Simulation summary

Crystal & Case & Theory & Remark & Total reaction energy per atom removed [eV] \\
\hline
bare wz-ZnO(10-10) & reaction Zn* + 2 Htfac(g) → Zn vacancy holding 2 H + Zn(tfac)2(g) (tfac = trifluoroacetylacetonate) at a top Zn atom (originally bonded to 3 O), 1.34 nm² surface cell & r²SCAN+rVV10 & this method missed its lab check on which materials etch & -0.97 \\
clean MgO(100) & reaction Mg* + 2 HCl(g) + NH3(g) → Mg vacancy holding 2 H + MgCl2(NH3)(g) at a top Mg atom (originally bonded to 5 O), 1.41 nm² surface cell & RPBE//r²SCAN+rVV10 & not checked against measurements & -0.24 \\